- wurtzite GeC in P63mc: GFN1-xTB (tight binding) volume per atom 12 A^3/atom
- In$_3$AlAs$_4$ in Cm, (001) in-plane biaxial strain of -0.5%: DFT (PBEsol) volume per atom 27 A^3/atom
- MgZnO$_2$ in P3m1, (0001) in-plane biaxial strain of -1.5%: DFT (PBE) lowest zone-center optical phonon frequency (negative if imaginary) 125.5 1/cm, average ε$_∞$ 3.735, static refractive index n(0) averaged over directions 1.933
- TiRuAs in P$\bar{6}$2m, at a pressure of 2 GPa: RPBE density of electronic states g(E) within roughly 0.2 eV on either side of the Fermi level 0.798 states/eV per atom
- galena (PbS): WC calculated minimum direct band gap 0.365 eV [measured: smallest direct gap = 0.41 eV (rocksalt, 300 K)]
- TiTaNbCo$_9$ in Amm2, under uniaxial strain of -2% in the [100] direction: DFT (PBE) (remark: doubtful: the cells may be in different spin or electronic states, so their differences needn't come from the stated change) magnetic moment 0.0 μB/atom
- GeSi$_2$O$_6$ in C2/c: r2SCAN meta-GGA average of the 6 shortest interatomic distances from the Ge site 1.909 Å
- FePdNi$_2$ in R3m, under uniaxial strain of -3% in the [0001] direction: r2SCAN meta-GGA magnetic moment 1.2 μB/atom
- MoReS2Te2 in P-6m2: PBE+D3(BJ) volume per atom 21 A^3/atom
- BiCrMn6O12 in Cm: PBE+U magnetic moment 1.4 μB/atom
- CaCdZn$_2$O$_4$ in Amm2, (010) in-plane biaxial strain of -1.5%: vdW-DF-C09 electron band mass 0.21 m_e
- ZrPI in P3m1: vdW-DF2 elastic stiffness coefficient c$_{33}$ 29.49 GPa, elastic stiffness coefficient c$_{44}$ 5.49 GPa, Poisson's ratio ν$_H$ in the Hill approximation 0.266